Compound; Space group; System; Theory; Remark; Result
Hf2V2GeSi; P4mm, #99; Zr-for-vanadium substitution (Zr_{V}), 1 out of 8; DFT (PBE); doubtful: it includes the strain energy of another functional's geometry; substitutional energy 0.44 eV
NbWSi4; C2/m, #12; -; RPBE; -; D(E) averaged from about 0.4 eV below to about 0.4 eV above EF 0.262 states/eV per atom
InAlN2; I-42d; neutral In vacancy, 32-atom cell; DFT (PBEsol); doubtful: the cell, or its vacuum, may be too small for this result; "mean radial displacement of the defect's first coordination shell (positive outward) 0.344 Å; maximum host-atom displacement Δr_max 0.348 Å"
SrRh2; Fd-3m, #227; neutral Sr vacancy (V_{Sr}), supercell size: 24 atoms; rVV10; -; D(E) averaged from about 0.4 eV below to about 0.4 eV above EF 1.306 states/eV per atom
W2SSe3; P3m1, #156; N-for-Se substitution (N_{Se}) (site 2 of 3), 1 out of 12; MACE-MPA-0 (machine-learned potential); doubtful: it includes the strain energy of another functional's geometry; substitutional energy 1.68 eV
Al2SiO5; Cmcm; (001) surface, 13.6 Å film; DFT (PBEsol); -; valence band maximum below the vacuum level 7.89 eV
boron nitride; P-6m2, #187; 2D slab, 3-layer slab; DFT-LDA; -; valence band maximum below the vacuum level 6.04 eV
Li2TaNbO6; R3, #146; -; DFT (PBE); doubtful; CBM effective mass 1.27 m_e